Simulation summary

TeSbBr [P3m1] (on the lattice of TeAsBr) was studied in r²SCAN+D3(BJ), where its lowest optical phonon frequency at Γ (imaginary shown as negative) equals 84.94 cm^-1.
Within LDA, MoNi intermetallic [P4/mmm, no. 123] is found to have a Debye temperature from elastic constants of 451.1 K.
SrCaZr2N4 [P4mm] (on the lattice of SrCaTi2N4) was studied in PET-OMAD-S (machine-learned potential) (remark: without LO-TO splitting), where its ω_max(Γ) equals 890 cm^-1.
Within r²SCAN, the beryllium cadmium tin phosphide BeCdSn2P4 [I-4, no. 82] is found to have a volume of 22.5 Å³ per atom.
the lanthanum rhodium germanide LaRhGe3 [I4mm, no. 107] was studied in GGA-PBEsol, where its volume equals 19.4 Å³ per atom.
RuPt2Al4 intermetallic [R-3m, no. 166] was studied in r²SCAN, where its formation energy equals -1.03 eV/atom.
Within r²SCAN, Ca3PbS4 [P4/mmm] (at 2 GPa) is found to have a volumetric strain of -3.052 %.
BaAuZn2 [R3m] (on the lattice of BaCuZn2) was studied in GGA-PBEsol, where its DOS near EF (about ±0.2 eV) equals 0.549 states/eV per atom, its ⟨vF⟩ equals 5.690 10⁵ m/s, its polarization-averaged intraband plasma energy equals 5.257 eV, its unscreened plasma energy in the basal plane equals 6.077 eV, its free-carrier plasma energy in the c direction equals 3.006 eV and its mean ρ0 × λ over crystal directions equals 13.49 10⁻¹⁶ Ω m².
Within r²SCAN, ordered Zr0.25Ti1.75N [Imm2, no. 44] is found to have a D_calc of 5.226 g/cm3, a mean NN distance of 2.070 Å, a cell parameter a of 6.121 Å, a b of 6.990 Å, a unit-cell edge length c of 7.163 Å and a mean bond length at the Zr site for 3-fold coordination of 2.204 Å.
LiTaPtCd intermetallic [F-43m, no. 216] was studied in GGA-PBEsol (remark: without LO-TO splitting), where its ω_max(Γ) equals 400 cm^-1.
Within rVV10, Li3PO4 [P-3m1] is found to have a C33 of 113.4 GPa, a C44 of 46.85 GPa, a ν_VRH of 0.288, a polycrystalline longitudinal sound velocity of 7.123 km/s, an aggregate shear-wave velocity VS of 3.889 km/s and a Debye temperature from elastic constants of 597.8 K.
Within LDA, CdSiPBi [I2_12_12_1, no. 24] (+2.4% [010] uniaxial strain) is found to have a ΔE vs. the undeformed cell of 2.378 meV per atom and a σ_uniaxial (tensile > 0) of 1.254 GPa.
Within optPBE-vdW, CsBaBr3 [Pnma] is found to have an effective mass of electrons of 0.36 m₀.
CdZn3Ge2O8 [R-3m] was studied in BLYP, where its direction-averaged hole mass mh (harmonic mean) equals 1.339 m₀.
the calcium chloride CaCl2 [P-3m1, no. 164] was studied in PET-OMat-S+D3(BJ) (machine-learned potential), where its directionally averaged lattice thermal conductivity κL at room temperature equals 4.332 W/mK, its lattice thermal conductivity κ⊥ (normal to c) at room temperature equals 5.958 W/mK, its c-axis lattice thermal conductivity at room temperature equals 1.079 W/mK and its directionally averaged lattice thermal conductivity at room temperature without isotope scattering equals 4.397 W/mK. As measured, CaCl2 (Pnnm) has a thermal conductivity of 0.04 W/(cm K).
In2SnPb intermetallic [I-4m2, no. 119] (+2% [010] uniaxial strain) was studied in r²SCAN (remark: without LO-TO splitting), where its ω_max(Γ) equals 96 cm^-1.